SnAlMn₆ (P6̄m2, no. 187) by PET-OMat-S (machine-learned potential) (remark: not the ground state) => mean atomic volume 13.3 Å^3/atom
Sc2GaAlO6 (P-6m2), -2.25% uniaxial strain along [1-100], other dimensions held by B3LYP => computed direct gap E_g,dir 5.657 eV
InPd (Pm3̄m, no. 221) by DFT-LDA => density of states N(E) averaged over approximately E_F ± 0.2 eV 0.334 states/eV per atom, average band velocity magnitude at E_F 10.30 10⁵ m/s, polycrystalline shear modulus in the Voigt-Reuss-Hill approximation 35.56 GPa, Hill Young's modulus E_H 99.13 GPa, C11 176.3 GPa, C12 145.1 GPa
Ge3BrI5 (P3m1) by r2SCAN+rVV10 => ΔH_f -0.61 eV/atom